DFT results

With r2SCAN+D3, we obtain for Ga2SrSe4 (#9) a net moment of 0.00 μB/atom.

Calculations on In5IrSm (#123) with DFT (r2SCAN) (remark: 4f moments left out) yield a net moment of 0.00 μB/atom.

Calculations on Hg5Te2I2 (C2/m) with rev-vdW-DF2 yield a net moment of 0.00 μB/atom.

Calculations on LuBiO2Se (Cmcm) with HSE06+D3 yield a net moment of 0.00 μB/atom.

With r2SCAN+rVV10, we obtain for NiTl2F4 (#139) a net moment of 0.00 μB/atom.

Calculations on Pb2BeB2O6 (#5) with r2SCAN+rVV10 yield a net moment of 0.00 μB/atom.

Calculations on NaSbBF7 (#1) with DFT-PBE yield a net moment of 0.00 μB/atom.

Calculations on molysite (FeCl3) with DFT (r2SCAN) yield a net moment of 0.00 μB/atom.

Calculations on FeTi2Si2 (#12) with DFT (r2SCAN) yield a net moment of 0.00 μB/atom.

Calculations on Hg3La11N5 (#38) with DFT (r2SCAN) yield a net moment of 0.00 μB/atom.

Calculations on UAgRbSe3 (#63) with r2SCAN+rVV10 yield a net moment of 0.00 μB/atom.

With DFT-PBE, we obtain for Bi2Hg2PdLi (#93) a net moment of 0.00 μB/atom.

Calculations on Co2SnSe4 (Pmn21) with DFT (r2SCAN) yield a net moment of 0.00 μB/atom.

Calculations on LiBS2O8 (#7) with DFT (r2SCAN) yield a net moment of 0.00 μB/atom.

With DFT (r2SCAN), we obtain for Au2BaO4 (#88) a net moment of 0.00 μB/atom.

Calculations on Mn3O2F2 (#74) with r2SCAN+U yield a net moment of 0.00 μB/atom.